Simulation summary

ZrNiBe4 (space group P-6m2)
functional: r2SCAN
electrical resistivity of a square nanowire 8 nm wide at 300 K (r2SCAN): 20.6 μΩ-cm

YScTe2 (space group P-3m1)
functional: r2SCAN
electrical resistivity of a square nanowire 8 nm wide at 300 K (r2SCAN): 43.4 μΩ-cm

TiCu2P2 (space group P-3m1)
functional: r2SCAN
electrical resistivity of a square nanowire 8 nm wide at 300 K (r2SCAN): 49.8 μΩ-cm

ZrGa2 (space group Cmmm)
functional: r2SCAN
electrical resistivity of a square nanowire 8 nm wide at 300 K (r2SCAN): 30.0 μΩ-cm